NaRhCl4 [C2/c] by r²SCAN+rVV10 => nearest-neighbour bond length d(Rh–Cl) 2.33 Å, nearest-neighbour bond length d(Na–Cl) 2.72 Å
Ti3Fe2Ru [P4/mmm] by r²SCAN => color coordinate L* 80, CIE a* 1, b* 0.00, CIELAB chroma 1
MgSnSb [P21/m] by r²SCAN+rVV10 => absorptive part ε2 of the interband dielectric function averaged from 800 to 2500 nm 11
TiPd12Al3 [P4/mmm] by r²SCAN => bare conduction-electron plasma energy Ep 3.68 eV, minimum unscreened plasma energy over polarizations 2.64 eV, −ε′/ε″ (633 nm) 0.11, solar absorptivity of the opaque material 37 %, T_lum (film thickness 10 nm) 14 %, hyperbolic spectral bandwidth Δ(ħω) 0.00 eV
RbF4 [P1] by r²SCAN => first-neighbor distance r(F–F) 1.48 Å, nearest-neighbour bond length d(Rb–F) 2.79 Å
Na6AgBr8 [Fm-3m] by r²SCAN+rVV10 => ε1 at 633 nm 2.2, imaginary part of the relative permittivity at 633 nm 1.3
Rb2LiPaTe4 [P2/m] by r²SCAN+rVV10 => density-of-states mass of conduction electrons 17 m_e, effective conduction band density of states (300 K) 1.7e+21 cm^-3, E_CB2 − E_CB1 0.00 eV, effective mass of holes 1.8 m_e, valence-band density-of-states effective mass 4.3 m_e, valence-band effective DOS at 300 K 2.3e+20 cm^-3
La2IrCu2 [C2/m] by r²SCAN => optical absorption per unit volume of a small spherical particle in water between 400 and 700 nm 15 μm²/μm³, optical absorption per unit volume of a small spherical particle in water between 700 and 1350 nm 5.7 μm²/μm³
CaNb4O11 [P6322] by r²SCAN => density-of-states mass of conduction electrons 11 m_e, effective conduction band density of states (300 K) 9.3e+20 cm^-3, E_CB2 − E_CB1 0.00 eV, effective mass of holes 2.9 m_e, valence-band density-of-states effective mass 3.6 m_e, valence-band effective DOS at 300 K 1.7e+20 cm^-3
CaZnGe2N4 [I-4] by r²SCAN => Ca-site Vzz 4.39 ×10²¹ V/m², quadrupole asymmetry parameter for calcium 0.00, Ca quadrupolar coupling magnitude 4.33 MHz, highest Ca NQR frequency 0.928 MHz, Zn-site Vzz 7.88 ×10²¹ V/m², quadrupole asymmetry parameter for zinc 0.00
Tm8CoIn3 [P63mc] by r²SCAN => net magnetisation without the 4f contribution 0.00 μB per formula unit
BaNbRuAs2 [I-4m2] by r²SCAN => optical absorption per unit volume of a small spherical particle in water between 400 and 700 nm 14 μm²/μm³, optical absorption per unit volume of a small spherical particle in water between 700 and 1350 nm 6.3 μm²/μm³
NH4PO2N2H4 [P21/c] by r²SCAN+rVV10 => bandgap pressure coefficient αP 136 meV/GPa, calculated band gap volume deformation potential -3.19 eV, calculated volume deformation potential of the minimum direct band gap -3.19 eV, B 23.5 GPa
Zr2PdZn [I4/mmm] by r²SCAN => Pd quadrupolar coupling magnitude 18.9 MHz, highest Pd NQR frequency 5.67 MHz, Zn-site Vzz -5.08 ×10²¹ V/m², quadrupole asymmetry parameter for zinc 0.00, Zn quadrupolar coupling magnitude 15.0 MHz, highest Zn NQR frequency 4.50 MHz
Sr2In [Cmcm] by r²SCAN => magnetic polarization J 0.021 T, spin polarization of the density of states at the Fermi level 17 %
BaZr3Se6 [P21/m] by r²SCAN+rVV10 => electronic DOS at the Fermi energy 0.30 per eV per atom
Y8CoAu2 [C2/m] by r²SCAN => nearest-neighbour bond length d(Y–Au) 2.85 Å, nearest-neighbour bond length d(Y–Co) 2.90 Å
Y2Pd4CuGa3 [P-4m2] by r²SCAN => ε1 at 633 nm -11, imaginary part of the relative permittivity at 633 nm 12
Zr3Mn [Immm] by r²SCAN => Mn-site Vzz 0.75 ×10²¹ V/m², quadrupole asymmetry parameter for manganese 0.60, Mn quadrupolar coupling magnitude 6.02 MHz, highest Mn NQR frequency 1.70 MHz
Ba2Ga3Ge5 [P-4m2] by r²SCAN => bare conduction-electron plasma energy Ep 5.51 eV, minimum unscreened plasma energy over polarizations 1.09 eV, energy of the lowest plasmon mode 12.11 eV, solar absorptivity of the opaque material 37 %, T_lum (film thickness 10 nm) 19 %, hyperbolic spectral bandwidth Δ(ħω) 0.63 eV
RbCe2S6 [Immm] by r²SCAN+rVV10 => first-neighbor distance r(S–S) 2.08 Å, nearest-neighbour bond length d(Ce–S) 2.80 Å, nearest-neighbour bond length d(Rb–S) 3.41 Å
HfNiB4 [Pbam] by r²SCAN => Im ε_inter at ħω = 0.5 eV 64, Im ε_inter at ħω = 0.75 eV 41, Im ε_inter at ħω = 1 eV 29, Im ε_inter at ħω = 1.25 eV 23, Im ε_inter at ħω = 1.5 eV 20, Im ε_inter at ħω = 2 eV 14
Pd13In5 [C2/m] by r²SCAN => ΔHf -0.51 eV per atom
Pd6In2Te [P-62m] by r²SCAN => In-site Vzz 12.6 ×10²¹ V/m², quadrupole asymmetry parameter for indium 0.00, In quadrupolar coupling magnitude 236 MHz, highest In NQR frequency 39.3 MHz, Te-site Vzz 6.70 ×10²¹ V/m², quadrupole asymmetry parameter for tellurium 0.00